Computed values

## elemental silicon, Fe_{i}–Au_{Si} pair, charge +1, spin 1, about Cs symmetry, nucleus: Si with 4 Si at 2.35 to 2.41 Å and 1 Fe at 2.66 Å, 2.66 Å from the atom with the most spin
HSE results
remark: may be spin-contaminated; the isotropic part lacks core polarization
²⁹Si principal hyperfine coupling constant (smallest in magnitude): -5.05 MHz
²⁹Si principal hyperfine coupling constant (intermediate in magnitude): -5.31 MHz
²⁹Si A-tensor eigenvalue of greatest magnitude: -10.9 MHz

## 4H-carborundum, P_{Si}–P_{C} pair, 4H polytype, charge +1, spin 1/2, on the hexagonal site of C and the quasi-cubic site of Si, about Cs symmetry, nucleus: Si with 4 C at 1.88 to 1.90 Å, 2.78 Å from the atom with the most spin
HSE results
remark: this charge is never the stable one; rough, as it's sensitive to the k-mesh; the isotropic part lacks core polarization
²⁹Si principal hyperfine coupling constant (smallest in magnitude): -0.08 MHz
²⁹Si principal hyperfine coupling constant (intermediate in magnitude): -0.19 MHz
²⁹Si A-tensor eigenvalue of greatest magnitude: -4.09 MHz